Computed values

α-gallium nitride, manganese–lithium complex (Mn_Ga–Liᵢ), charge 0, spin 5/2, about Cs symmetry, nucleus: Mn with 4 N at 1.99 to 2.15 Å and 1 Li at 2.31 Å, part of the defect and with the most spin
functional: DD-PBE0 on HSE06 geometries
remark: not checked against measurements
⁵⁵Mn quadrupole coupling constant C_Q: -42.9 MHz